DFT results

Si3Ge (space group P-4m2) in which Se replaces 2.08% of the Si atoms (7.5×10²⁰ cm⁻³), ordered alloy, periodic array of neutral dopants, site beside 2 Si and 2 Ge, at the undoped r2SCAN lattice, a competing form, moved to the site beside 4 Si, site symmetry -42m | r²SCAN (remark: not checked against measurements) | energy difference from the preferred form (site symmetry mm2) 0.27 eV | mean Se nearest-neighbour bond length 2.548 angstrom | off-site displacement of the selenium atom 0.00 angstrom